DFT results

With r2SCAN meta-GGA, we obtain for HfZr3O8 (I-42m, tetragonal) a computed minimum vertical band gap of 4.778 eV. Calculations on SnGe7 (Pmm2, orthorhombic) (+1.6% biaxial strain in the (001) plane) with PET-OMat-S (machine-learned potential) yield an E_strained − E_unstrained of 4.546 meV per atom and a half-trace of the in-plane stress tensor (compression negative) of 1.777 GPa. Calculations on LiLa4VO8 (Cmmm, orthorhombic) with r2SCAN meta-GGA yield a largest single-site spin moment (m_max) of 1.720 μ_B. With GGA-PBEsol, we obtain for cubic perovskite SrHfO3 (remark: doubtful: it includes the strain energy of another functional's geometry) an E − E(I4/mcm) of 21.60 meV per atom.